Crystal, Case, Theory, Remark, net Mo growth per cycle at 200 °C [atoms/nm²], net Si growth per cycle at 200 °C [atoms/nm²], net Mo growth per cycle at 300 °C [atoms/nm²], net Si growth per cycle at 300 °C [atoms/nm²]
"AB-type thermal ALD of MoSi₂ on silicon-terminated hexagonal MoSi₂(10-11) (A = MoOCl₄, B = SiH₃CH₃)", "doses: 10 Pa for 2 s then 100 Pa for 10 s, with 5 s purges", a mean-field microkinetic model on rev-vdW-DF2 (worse than guessing on published processes), "this model missed its lab check; some by-products' volatility is assumed; saturation is unsure, as dense layers rebuild the surface; no growth of MoSi2, with solid C favoured; that may be false, as this functional puts deposition too far uphill; the amount may depend on the film's assumed reach", 0.00, 0.00, 0.00, -0.0060